DFT results

EtCp adsorbed on Co/Si-terminated CoSi2(110) by rev-vdW-DF2 → Bader charge on the adsorbate (net) -0.58 e, adsorption-induced work function shift Δφ for a surface area of 1.21 nm² per adsorbate -0.73 eV, highest harmonic wavenumber of the adsorbate 3119 cm⁻¹
atomic N/Rh(111), clean surface, areal density of adsorbates: 1.01 nm⁻² by r2SCAN+rVV10 → Bader charge on the adsorbate (net, positive for electron loss) -0.72 e, Φ(with adsorbate) − Φ(without adsorbate) 0.08 eV, unsigned net spin moment of the adsorbate by Hirshfeld population analysis 0.00 μB
CF3COOH on clean α-Al2O3(0001), intact molecule, surface coverage 0.73 nm^-2 by r2SCAN+rVV10 (remark: at best metastable, as a reacted form is lower in r2SCAN+rVV10; a bond of the surface opens) → Bader charge on the adsorbate (net, positive for electron loss) -0.43 e, ΔE_vac on adsorption 0.61 eV
HOAc on a clean NiAl(110) surface, intact molecule, surface coverage 1.08 nm^-2 by r2SCAN+rVV10 (remark: at best metastable, as a reacted form is lower in r2SCAN+rVV10) → Bader charge on the adsorbate (net, positive for electron loss) -0.17 e, Φ(with adsorbate) − Φ(without adsorbate) -1.25 eV
WF6 on Si0.5Ge0.5(100) with Si–OH and Ge–H on every dimer, arranged on alternate sides of the row, intact molecule, surface coverage 0.82 nm^-2 by r2SCAN+rVV10 (remark: one random arrangement of the alloy) → Bader charge on the adsorbate (net, positive for electron loss) -0.23 e, ΔE_vac on adsorption 0.66 eV
MoH(EtCp)2 adsorbed on Mo(110) by rev-vdW-DF2 → Bader charge on the adsorbate (net) -1.28 e, adsorption-induced work function shift Δφ for a surface area of 1.75 nm² per adsorbate -1.08 eV, highest harmonic wavenumber of the adsorbate 3139 cm⁻¹
SiCl2I–TiSi2(131) adsorption system (Strukturbericht C54 substrate, Si/Ti termination, Miller indices in the a < b < c setting) by rev-vdW-DF2 → Bader charge on the adsorbate (net) -0.78 e, adsorption-induced work function shift Δφ for a surface area of 1.11 nm² per adsorbate 0.47 eV, highest harmonic wavenumber of the adsorbate 491 cm⁻¹
Ta(NtBu)(NEt2)3 adsorbed on bare Ru(0001), intact molecule, surface coverage 0.63 nm^-2 by r2SCAN+rVV10 → Bader charge on the adsorbate (net, positive for electron loss) -0.28 e, Φ(with adsorbate) − Φ(without adsorbate) -1.81 eV
AlEt3 adsorbed on amorphous Si3N4 with 4.3 NH2 and 4.3 NH per nm², intact molecule, surface coverage 0.86 nm^-2 by r2SCAN+rVV10 (remark: one small patch, and a learned potential made the glass; the surface is metastable, as it has a lower form) → Bader charge on the adsorbate (net, positive for electron loss) -0.02 e, ΔE_vac on adsorption 1.09 eV
CH3C(C)OH* on Ir(111) by rev-vdW-DF2 → Bader charge on the adsorbate (net) -0.11 e, adsorption-induced work function shift Δφ for a surface area of 1.03 nm² per adsorbate -0.66 eV, highest harmonic wavenumber of the adsorbate 3292 cm⁻¹
benzaldehyde adsorbed on α-cristobalite SiO2(101) with 4.9 single silanols per nm², coverage 0.61 per nm², intact by r2SCAN+rVV10 → Bader charge on the adsorbate (net, positive for electron loss) 0.05 e, ΔE_vac on adsorption -0.46 eV
SiF2N(CH3)2 on a tetragonal MoSi2(110) surface terminated by both Mo and Si atoms by rev-vdW-DF2 → Bader charge on the adsorbate (net) -0.50 e, adsorption-induced work function shift Δφ for a surface area of 1.25 nm² per adsorbate -0.05 eV, highest harmonic wavenumber of the adsorbate 3018 cm⁻¹